r2SCAN predicts that a (311) slab of Co₈B [Fm-3m] has a workfunction of 4.49 eV. r2SCAN predicts that the (110) surface of MnFe3 [Fm-3m] has a workfunction of 4.57 eV. r2SCAN+rVV10 predicts that a (10-1) slab of SrCaAg₂Bi₂ [P2₁/m] has a workfunction of 3.97 eV. r2SCAN predicts that a (111) slab of Ca₂NiSi₃ [Fmmm] (spin-restricted) has a workfunction of 3.77 eV. r2SCAN gives a (110) slab of Heusler Rh₂MnGe [Fm-3m] a workfunction of 4.68 eV. r2SCAN+rVV10 gives the (101) surface of RhVTe2 [P21/m] a workfunction of 4.61 eV. r2SCAN gives a (010) slab of HfZn₃ [Cmcm] a workfunction of 4.59 eV. PBEsol predicts that the (11-24) surface of TiVGa [P63/mmc] has a workfunction of 4.12 eV. r2SCAN predicts that the (123) surface of Ru5PdGa6 [Immm] has a workfunction of 4.74 eV. r2SCAN gives a (010) slab of MnFe₃Al [P2₁/c] a workfunction of 4.58 eV. r2SCAN predicts that the (101) surface of Ta2CN [I41/amd] has a workfunction of 3.23 eV. r2SCAN gives the (110) surface of MoAl12 [Im-3] a workfunction of 4.02 eV. r2SCAN+rVV10 gives the (120) surface of Ti2MnNiGe2 [Pmn21] a workfunction of 4.61 eV. r2SCAN gives the (20-25) surface of Mn2Co3 [R-3m] a workfunction of 3.83 eV. r2SCAN+rVV10 gives the (10-17) surface of Sc4As3 [R-3m] a workfunction of 3.95 eV. r2SCAN gives a (10-1) slab of HfTi₄N [C2/c] a workfunction of 3.47 eV. r2SCAN predicts that a (001) slab of Fe₄CoSiB₂ [I4/mcm] has a workfunction of 4.59 eV. r2SCAN gives a (021) slab of thorium(IV) carbide [Cmcm] a workfunction of 2.93 eV. PBEsol predicts that a (212) slab of NiPd₂Cu [P4/mmm] has a workfunction of 4.96 eV. r2SCAN gives a (111) slab of antifluorite dirhodium phosphide a workfunction of 4.69 eV. r2SCAN gives a (312) slab of Co₂Be [I4/mcm] a workfunction of 4.56 eV. r2SCAN gives a (110) slab of Co₇Ge₃ [C2/m] a workfunction of 4.61 eV. r2SCAN predicts that a (11-21) slab of NiZnP₂ [P-3m1] (spin-restricted) has a workfunction of 4.63 eV. r2SCAN predicts that a (210) slab of TaReOsAl [F-43m] has a workfunction of 4.36 eV.